Computed values

Au3 cluster adsorbed on the bare theta-TaN(0001) surface with Ta termination, lowest-energy structure lying parallel to the surface by GGA-PBEsol -> shortest Au-Au distance within the cluster 2.91 Å, shortest distance to a surface Ta atom 2.67 Å, net Bader charge on the cluster -1.89 e, net Hirshfeld spin moment on the cluster 0.0 μB, adhesion energy against the free cluster frozen in this shape (positive if bound) 10.61 eV